* LaSc5Zn6 in Immm, orthorhombic: r2SCAN mean-field transition temperature TMF 36 K, paramagnetic Curie temperature θp 36 K